DFT results

Within r2SCAN+D3(BJ), a (110) slab of Sr₃BaS₄ in P4/mmm (6.1 Å thin film) is found to have an electron affinity χ of 1.49 eV.
Within PET-MAD-S 1.6 (machine-learned potential), AlAuTa₂ in I4/mmm (remark: without LO-TO splitting) is found to have a highest optical phonon frequency at Γ of 304 cm-1.
A (100) slab of CoNb₅ in Cmmm (9.1 Å thin film) was studied in LDA, where its electronic DOS in a window of about ±0.2 eV centered on the Fermi energy equals 1.229 states/eV per atom.
Within MACE-MPA-0 (machine-learned potential), antifluorite IrK₂Br₆ is found to have a Hill shear modulus of 3.71 GPa, an E_Hill of 9.99 GPa, a single-crystal elastic constant C11 of 13.18 GPa, a single-crystal elastic constant C12 of 9.76 GPa, a single-crystal elastic constant C44 of 6.19 GPa and a Hill-averaged Poisson ratio of 0.347.
Within LDA, AlGaMgSe₂Te₂ in C2 is found to have a V/N of 27.3 A^3/atom.
A (100) slab of GaIn₄As₄Sb in Imm2 (8.6 Å thin film) was studied in GAM, where its electron affinity χ equals 3.93 eV.
Within PBEsol+U+D3(BJ)-ATM, a neutral H interstitial in Ba2MgUO6 in Fm-3m (40-atom cell) is found to have a total spin magnetic moment of the cell of 1 μB and a largest local magnetic moment (spin contribution) of 0.811 μB.
A neutral cobalt-on-chromium antisite defect (Co_{Cr}) in Co₃Cr in P6₃/mmc (24-site supercell) was studied in PBEsol (remark: doubtful), where its mean outward relaxation of the nearest neighbours around the defect equals 0.005 Å and its maximum change in position of a host atom equals 0.007 Å.
Within HSEsol, a neutral niobium monovacancy (V_{Nb}) (site 2 of 5) in AlNb₁₄Ti in P4/mmm (32-site supercell) is found to have an electronic DOS in a window of about ±0.4 eV centered on the Fermi energy of 0.848 states/eV per atom.
The (101) surface of TiNiSi2 in P4/nmm (9.8 Å film) was studied in r2SCAN, where its electron work function equals 4.89 eV.
Within PBEsol, Nb substituting for Sn in D019 Ti3Sn in P63/mmc (1 in 6) is found to have a substitutional energy of 2.00 eV.
Within SevenNet-0 (machine-learned potential), a neutral tellurium monovacancy (V_{Te}) (site 6 of 8) in BiSn₂Sb₃Te₈ in Cm (42-atom cell, chemical potentials of the pure elements) (remark: doubtful: it includes the strain energy of another functional's geometry) is found to have a formation energy E_f of 1.10 eV.
A (110)-oriented slab of InAuMg (≈9 Å thick, Au → Hg substitution at the outermost Au sites) was studied in optB88-vdW, where its electronic DOS in a window of about ±0.2 eV centered on the Fermi energy equals 0.463 states/eV per atom.
Pd4Te in P-421c was studied in PBEsol, where its calculated E_gap equals 0.00 eV.
Within HSEsol, Ir7NiSn3Ge in Cm is found to have a calculated E_gap of 0.00 eV.
Within HSE06, a neutral Cd vacancy (site 4 of 4) in MgCd2S2Se in Cm (36-atom cell, from the pure elements) is found to have a formation energy E_f of 3.86 eV.